glassy Ga2O3, reaction Ga-O + NH3 → Ga-NH2 + H-O of one molecule with one Ga-O bond, product structure, from one representative bond of length 1.84 Å between the attacked Ga (bound to 4 O) and the departing O (bound to 3 Ga, at 114° and 114° to the bond); r2SCAN+rVV10 (remark: a learned potential made the glass; other bonds change too; the attacked bond doesn't fully break); attacked-Ga Bader charge: 1.96 e; leaving O Bader charge: -1.29 e; q_Bader(N of the molecule): -1.34 e; partial charge (Bader) on the transferred H: 0.62 e